First-principles data

a single Si adatom on Mo(110) by PBEsol (remark: the same calculation in r2SCAN+rVV10 missed its lab check on barriers) → hopping barrier along the easiest diffusion direction 0.741 eV